Calculations on the cleavage of SiH4* into SiH3* and H* on the (111) face of Ni/Si-terminated NiSi predosed with 1.9 Me-amd per square nanometre (1.54 nm² cell, Me-amd: N,N'-dimethylacetamidinate) with harmonic transition-state theory on RPBE//rev-vdW-DF2 (remark: an adsorbed state may be short-lived; the search may have missed a lower arrangement of the layer) yield a log₁₀ of the forward rate constant kf (s⁻¹) at 200 °C of 5.0, a log₁₀ of the forward rate constant kf (s⁻¹) at 300 °C of 5.9 and a log₁₀ of the forward rate constant kf (s⁻¹) at 400 °C of 6.6. Calculations on the gas-phase protolysis Al(C2H5)2Cl + HCl → Al(C2H5)Cl2 + C2H6 with ωB97X-D3(BJ) yield a ΔS‡(298 K, 1 bar) relative to separated reactants on the singlet surface of -143.3 J/(mol K) and a zero-point energy correction to the activation enthalpy from separated reactants (singlet pathway) of 2.1 kJ mol⁻¹.